First-principles data

ZnC2H6 (space group P21/c, No. 14) was studied in r2SCAN+rVV10, where its average QTAIM charge of Zn equals 0.83 e, its average QTAIM charge of C equals -0.42 e and its average QTAIM charge of H equals 0.00 e.
Bi3CrO7 (space group C2221, No. 20) was studied in r2SCAN+U, where its energy above the convex hull equals 119 meV/atom, its density equals 8.86 g/cm3 and its SOC-corrected formation energy equals -1.332 eV/atom.
Within r²SCAN, BaBiBO4 (space group P21/m, No. 11) is found to have a formation enthalpy of -2.32 eV/atom.
Within r²SCAN, C36 MgNi2 is found to have a plasma energy of 3.43 eV, an rms band velocity at the Fermi level of 2.71 ×10⁵ m/s, an electrical resistivity times electron MFP of 13.5 ×10⁻¹⁶ Ω m², a min. plasma freq. of 2.28 eV, a largest principal plasma frequency of 3.87 eV and a resistivity–mean free path product along the best axis of 11.1 ×10⁻¹⁶ Ω m².
Within r²SCAN, Cr2FeIr (space group Immm, No. 71) is found to have a magnitude of the Cr spin magnetic moment with spin-orbit coupling of 2.74 μB, a magnitude of the Fe spin magnetic moment with spin-orbit coupling of 2.91 μB and a magnitude of the Ir spin magnetic moment with spin-orbit coupling of 0.25 μB.
Within r²SCAN, Mg2Ni3IrSi4 (space group P-4m2, No. 115) is found to have a modulus of rigidity of 57.3 GPa, an E-modulus of 153 GPa, a Poisson ratio of 0.33, a density of 6.26 g/cm3, a bulk modulus −V(∂P/∂V) of 150 GPa and a universal anisotropy index A^U of 0.16.
Within r²SCAN, Ta3Al2C (space group P4132) is found to have a cell volume per atom of 14.7 A^3/atom.
Within r2SCAN+rVV10 shifted to the HSE06 gap, K4ZnP2S8 (space group P-1, No. 2) is found to have an index of refraction at 589 nm along a principal axis tilted 37° from a of 2.05, a n(589 nm) at 43° from c of 2.09 and a n(589 nm) at 47° from c of 2.16.